DFT results

Compound & System & Method & Remark & Result \\
\hline
Si(100)-(2×1):H with H–Si–Si–H dimers & Ni atom (in C5H5Ni; bonded to 5 C, and to 3 Si of the surface) of the adsorbed product of the step Si-H* + NiCp2 → Si-Ni(C5H5)* + CpH, areal coverage of 0.85 per square nanometer & PBEsol ΔSCF on r2SCAN+rVV10 geometries & its lab check passed, but had no case like this; its calibration, in a metal, may not carry over; the product may have lower forms; less sure for a transition metal in a compound & core-level Ni 2p3/2 binding energy (from the vacuum level of the adsorbate-free surface, calibrated to one measured line) 858.03 eV \\
bare NiSi(010), in the setting Pnma, whose b is the shortest axis & surface Ni atom (bonded to H and 5 Si, and to Si of the adsorbate; 0.2 Å above the adsorbate-free surface's top heavy atom) beside intact adsorbed SiH3(NMe2), coverage 0.89 per nm² & PBEsol ΔSCF on r2SCAN+rVV10 geometries & its lab check passed, but had no case like this; the thin slab distorts; the surface is metastable, as it has a lower form; its calibration, in a metal, may not carry over & core-level Ni 2p3/2 binding energy (from the Fermi level, calibrated to one measured line) 853.27 eV \\